Computed values

Crystal  Space group  Functional  Result  experimental value
dimolybdenum carbide  P-3m1  r2SCAN meta-GGA  D_calc 9.04 g/cc; ΔE vs. competing phases 66 meV atom⁻¹; E_coh 6.36 eV per atom; DOS at the Fermi level 0.45 per eV per atom  density 9.06 g/cm³ (Mo2C type, hexagonal, x-ray); Mo2C (β, hexagonal, P63/mmc): cohesive energy 7.18 eV per atom (atomization energy from thermochemical data at 298 K)
Hg3(AsO4)Cl  P213  HSE06 hybrid DFT  calculated band-gap energy 3.34 eV  -
NaVSb  Pmma  r2SCAN meta-GGA  E_form -0.34 eV per atom  -
SrAgPb  P-6m2  r2SCAN meta-GGA  net magnetization 0.00 μB/atom  -